Calculated properties

DFT (PBEsol) run on cobalt diselenide (CoSe2) (Fd-3m), (001)-oriented surface, 4.8 Å film finished: surface energy σ = 0.41 J m⁻²
r2SCAN meta-GGA run on BiZnBa2Sb (Cmc2_1) (remark: doubtful: the gap is so narrow that the bands may be inverted) finished: electron effective mass m* = 0.13 m0
r2SCAN meta-GGA run on BiAg5Te6 (C2/m), (010)-oriented surface, 12.4 Å film finished: density of states N(E) averaged over approximately EF ± 0.2 eV = 0.603 states/eV per atom
HSE06 hybrid DFT run on Ir3HfY2 (P4/mmm) (remark: doubtful) finished: density of states N(E) averaged over approximately EF ± 0.4 eV = 0.286 states/eV per atom